Computed values

niobium(1 1 1) surface (Fd-3m, No. 227) (6.6 Å thick film) was studied in r2SCAN meta-GGA, where its density of electronic states g(E) within roughly 0.2 eV on either side of the Fermi level equals 0.833 states/eV per atom. A thin (001)-oriented layer of selenium (thickness ~11 Å, Te replacing the outermost Se atoms) was studied in r2SCAN+D3(BJ) (remark: doubtful: the cells may differ in a second way, such as a distortion that only some of them made, so their differences needn't come from the stated change), where its density of electronic states g(E) within roughly 0.2 eV on either side of the Fermi level equals 0.335 states/eV per atom. The (111) surface of Ca2Rh6B (Fm-3m) (18.7 Å film) was studied in DFT (PBEsol), where its density of electronic states g(E) within roughly 0.2 eV on either side of the Fermi level equals 0.766 states/eV per atom. A thin (001)-oriented layer of Co2Pt (thickness ~11 Å, Rh replacing the outermost Co atoms) was studied in HSE06 hybrid DFT (remark: doubtful), where its density of electronic states g(E) within roughly 0.2 eV on either side of the Fermi level equals 0.357 states/eV per atom and its spin polarization around the Fermi energy equals -40.67 %. Within HSE06 hybrid DFT, Sc2Zn(1 0 0) surface (I4/mmm, No. 139) (6.5 Å thick film) is found to have a density of electronic states g(E) within roughly 0.2 eV on either side of the Fermi level of 0.842 states/eV per atom. PtAuBi2(11-20) surface (R-3m, No. 166) (6.0 Å thick film) was studied in DFT (PBEsol), where its density of electronic states g(E) within roughly 0.2 eV on either side of the Fermi level equals 0.566 states/eV per atom. Within DFT (PBEsol), a thin (110)-oriented layer of SrCaPtAu (thickness ~8 Å, Ag replacing the outermost Au atoms) is found to have a density of electronic states g(E) within roughly 0.2 eV on either side of the Fermi level of 0.431 states/eV per atom. La8Ag2Al(1 1 0) surface (C2/m, No. 12) (9.8 Å thick film) was studied in HSE06 hybrid DFT, where its density of electronic states g(E) within roughly 0.2 eV on either side of the Fermi level equals 0.996 states/eV per atom. Within HSE03, TaMnPt2(1 0 0) surface (I4/mmm, No. 139) (5.8 Å thick film) is found to have a density of electronic states g(E) within roughly 0.2 eV on either side of the Fermi level of 0.552 states/eV per atom, a spin polarization around the Fermi energy of 5.22 % and a largest atomic spin magnetic moment of 4.531 μ_B. Within HSE06 hybrid DFT, ordered Hf0.2Ti0.8C(0 0 1) surface (I4/m, No. 87) (8.7 Å thick film) is found to have a density of electronic states g(E) within roughly 0.2 eV on either side of the Fermi level of 0.121 states/eV per atom. A thin (11-20)-oriented layer of Ni2AgIn2 (slab thickness of about 9 Å) was studied in DFT (PBEsol), where its density of electronic states g(E) within roughly 0.2 eV on either side of the Fermi level equals 0.631 states/eV per atom. The (10-11) surface of ScAl2Si2 (P-3m1) (9.3 Å film) was studied in r2SCAN+rVV10, where its density of electronic states g(E) within roughly 0.2 eV on either side of the Fermi level equals 0.355 states/eV per atom. PdAu4Ag3(1 0 0) surface (I4/mmm, No. 139) (8.1 Å thick film) was studied in r2SCAN+SOC, where its density of electronic states g(E) within roughly 0.2 eV on either side of the Fermi level equals 0.291 states/eV per atom. Within DFT (PBEsol), Ti3Pd7 (C2/m, No. 12) is found to have a density of electronic states g(E) within roughly 0.2 eV on either side of the Fermi level of 0.714 states/eV per atom, a modulus of rigidity (Hill average) of 82.62 GPa, an E_VRH of 217.8 GPa, a Poisson's ratio (Voigt–Reuss–Hill average) of 0.318, a longitudinal sound speed in the polycrystalline material of 5.536 km/s and a transverse sound velocity v_t of the polycrystalline aggregate of 2.861 km/s. Within r2SCAN meta-GGA, YCo2Ge2 (I4/mmm, No. 139) is found to have a density of electronic states g(E) within roughly 0.2 eV on either side of the Fermi level of 0.516 states/eV per atom. NiFe2Se4(0 0 1) surface (C2/m, No. 12) (5.2 Å thick film) was studied in r2SCAN meta-GGA (remark: doubtful), where its density of electronic states g(E) within roughly 0.2 eV on either side of the Fermi level equals 0.826 states/eV per atom, its spin polarization around the Fermi energy equals 3.56 % and its largest atomic spin magnetic moment equals 2.064 μ_B. A (110) film of ZrNi2Ga (about 8 Å thick) was studied in DFT-LDA, where its density of electronic states g(E) within roughly 0.2 eV on either side of the Fermi level equals 0.616 states/eV per atom. The (001) surface of TiNiP (Pnma) (10.3 Å film) was studied in r2SCAN meta-GGA, where its density of electronic states g(E) within roughly 0.2 eV on either side of the Fermi level equals 0.846 states/eV per atom. CuGePSe (R3m, No. 160) was studied in r2SCAN+SOC, where its density of electronic states g(E) within roughly 0.2 eV on either side of the Fermi level equals 0.130 states/eV per atom. iron chromium sulfide(0 0 1) surface (C2/m, No. 12) (15.3 Å thick film) was studied in HSE06 hybrid DFT, where its density of electronic states g(E) within roughly 0.2 eV on either side of the Fermi level equals 0.123 states/eV per atom, its spin polarization around the Fermi energy equals 67.15 % and its largest atomic spin magnetic moment equals 3.337 μ_B. Ti2Ni3Cu3(10-10) surface (R32, No. 155) (7.8 Å thick film) was studied in r2SCAN meta-GGA, where its density of electronic states g(E) within roughly 0.2 eV on either side of the Fermi level equals 0.649 states/eV per atom. Within r2SCAN meta-GGA, SrRuP(1 0 0) surface (P4/nmm, No. 129) (8.0 Å thick film) is found to have a density of electronic states g(E) within roughly 0.2 eV on either side of the Fermi level of 0.750 states/eV per atom. Zr2AuB2(1 1 0) surface (Cmmm, No. 65) (9.1 Å thick film) was studied in DFT (PBEsol), where its density of electronic states g(E) within roughly 0.2 eV on either side of the Fermi level equals 0.622 states/eV per atom. The (110) surface of FeCo3Ga2 (P4/mmm) (4.0 Å film) was studied in r2SCAN meta-GGA, where its density of electronic states g(E) within roughly 0.2 eV on either side of the Fermi level equals 0.562 states/eV per atom, its spin polarization around the Fermi energy equals -31.22 % and its largest atomic spin magnetic moment equals 2.995 μ_B. The (0001) surface of Ta2Mo5 (R-3m) (12.8 Å film) was studied in HSE06 hybrid DFT, where its density of electronic states g(E) within roughly 0.2 eV on either side of the Fermi level equals 0.445 states/eV per atom. Ti3CN2(1 0 0) surface (P4/nmm, No. 129) (9.0 Å thick film) was studied in r2SCAN meta-GGA, where its density of electronic states g(E) within roughly 0.2 eV on either side of the Fermi level equals 0.402 states/eV per atom. Pd2Ni(1 0 0) surface (I4/mmm, No. 139) (6.8 Å thick film) was studied in HSE06 hybrid DFT, where its density of electronic states g(E) within roughly 0.2 eV on either side of the Fermi level equals 0.320 states/eV per atom, its spin polarization around the Fermi energy equals -32.90 % and its largest atomic spin magnetic moment equals 1.494 μ_B. Rh2Cu5(0 0 1) surface (C2/c, No. 15) (10.0 Å thick film) was studied in DFT-LDA, where its density of electronic states g(E) within roughly 0.2 eV on either side of the Fermi level equals 1.077 states/eV per atom. A 2D form of 4Hb-tantalum disulfide (1 layer thick) was studied in rMS-RPBEl, where its density of electronic states g(E) within roughly 0.2 eV on either side of the Fermi level equals 0.505 states/eV per atom. Within DFT (PBEsol), SrBiAs(0 0 1) surface (Cmcm, No. 63) (4.3 Å thick film) (remark: doubtful) is found to have a density of electronic states g(E) within roughly 0.2 eV on either side of the Fermi level of 0.939 states/eV per atom. LaZrTe3(1 1 0) surface (C2/m, No. 12) (7.8 Å thick film) was studied in DFT-LDA, where its density of electronic states g(E) within roughly 0.2 eV on either side of the Fermi level equals 0.583 states/eV per atom. SrPtZn(0 1 0) surface (Pnma, No. 62) (4.4 Å thick film) was studied in DFT (PBEsol), where its density of electronic states g(E) within roughly 0.2 eV on either side of the Fermi level equals 0.267 states/eV per atom.